Computed values

| Formula | Case | Theory | Remark | Result |
|---|---|---|---|---|
| pristine Cu(111) | reaction [C4H9S]* + SiH2(NEt2)2 → NEt2* + [C4H9S]SiH2(NEt2) (SiH2(NEt2)2 = bis(diethylamino)silane) at a full inhibitor layer of butanethiol (bound by BuSH → C4H9S* + ½ H2; 6.1 per nm²), surface cell area 1.48 nm², p = 10 Pa | transition-state theory on r2SCAN+rVV10 | not checked against measurements; a surface atom is drawn up, over an unknown barrier; from a constrained structure, not a true saddle; the final products' energy is unknown; with estimated vibrations | log10 of the net rate per site in s⁻¹, ignoring competing reactions (150 °C) -43.1; log10 of the net rate per site in s⁻¹, ignoring competing reactions (250 °C) -35.4; log10 of the net rate per site in s⁻¹, ignoring competing reactions (350 °C) -30.1 |
| a-HfO2 with a surface OH coverage of 6.7 per nm² | GaCl3 adsorbed, cell footprint 1.19 nm² | r2SCAN+rVV10 | includes a surface proton's move; one patch of a glass that a learned potential made | change in the cell's dipole moment on adsorption (positive if its positive end points outward) -0.43 e Å; zero-point correction to the adsorption energy 0.03 eV; harmonic entropy of adsorption (250 °C, 1 bar) -178 J/(mol K) |
| clean TiN (100) facet | reaction [C6H6N]* + Mo(MeCp)(CO)2(NO) → [C6H6N]Mo(MeCp)(CO)(NO)* + CO (Mo(MeCp)(CO)2(NO) = dicarbonyl(methylcyclopentadienyl)(nitrosyl)molybdenum) at a full inhibitor layer of aniline (bound by aniline → C6H6N* + ½ H2; 4.5 per nm²), less one molecule per cell,, surface cell area 1.78 nm², p = 10 Pa | transition-state theory on rev-vdW-DF2//r2SCAN+rVV10 | not checked against measurements; from a constrained structure, not a true saddle; its electronic state is in doubt; with estimated vibrations | log10 of the rate constant of the reaction from the adsorbed state in s⁻¹ (250 °C) -6.4 |
| non-crystalline SiO2 with 4.1 OH nm⁻², on which O-H* + WCl5 → O-WCl4* + HCl has taken place | H2 adsorbed, surface cell area 1.45 nm², p = 10 Pa | transition-state theory on HSE06-D3(BJ)//r2SCAN+rVV10 | not checked against measurements; one patch of a glass that a learned potential made; the precursor's own reaction is doubtful; the slab has a lower form | log10 of the equilibrium fractional coverage by the intact molecule, ignoring reactions (250 °C) -7.3 |
| pristine W(110) | reaction Y(MeCp)3 → C18H20Y* + H* (by C-H scission; Y(MeCp)3 = tris(methylcyclopentadienyl)yttrium) at a full inhibitor layer of (dimethylamino)trimethylsilane (bound by SiMe3(NMe2) → SiC5H14N* + ½ H2; 2.0 per nm²), cell footprint 1.48 nm² | rev-vdW-DF2//r2SCAN+rVV10 | not checked against measurements; the inhibitors move aside, over an unknown barrier | transition-state energy (relative to the separated reactants) 0.70 eV; activation barrier (from the adsorbed state) 1.37 eV; shift of the transition-state energy by the inhibitor (inhibited less uninhibited surface, each at its best site) 3.91 eV; reaction energy (from the separated reactants to the adsorbed products) -0.08 eV |
| pristine Ru(0001) | reaction Hf(NMe2)4 → C8H23HfN4* + H* (by C-H scission; Hf(NMe2)4 = tetrakis(dimethylamido)hafnium) at a full inhibitor layer of 1,3-diisopropylimidazol-2-ylidene (bound by IiPr → C9H15N2* + ½ H2; 1.9 per nm²), less one molecule per cell,, cell footprint 1.57 nm² | rev-vdW-DF2//r2SCAN+rVV10 | not checked against measurements | reaction energy (from the separated reactants to the adsorbed products) -1.55 eV |